Computed values

Compound & Theory & Near-Fermi-level density of states (DOS, window half-width ≈ 0.2 eV) [states/eV per atom] & Average vF [10⁵ m/s] & G_Hill [GPa] & Young's modulus (Voigt–Reuss–Hill average) [GPa] & Elastic constant C11 [GPa] & Elastic constant C12 [GPa] \\
\hline
CsCl-type InPd & GGA-PBE & 0.393 & 9.509 & 27.97 & 77.47 & 130.8 & 103.2 \\